- ordered MgS0.2Se0.8 in I-4m2, #119: PET-OMAD-S (machine-learned potential) wavenumber of the lowest-lying optical phonon at the Brillouin zone centre (negative if imaginary) 47.38 cm⁻¹
- lead mercury selenide Pb3HgSe4 in R-3m, #166: PET-MAD-S 1.6 (machine-learned potential) wavenumber of the lowest-lying optical phonon at the Brillouin zone centre (negative if imaginary) 32.91 cm⁻¹
- La2GeBr2 in R-3m: rev-vdW-DF2 wavenumber of the lowest-lying optical phonon at the Brillouin zone centre (negative if imaginary) 65.79 cm⁻¹
- HgMnSeTe in P3m1, #156: DFT-LDA magnetization M 1.25 μB per atom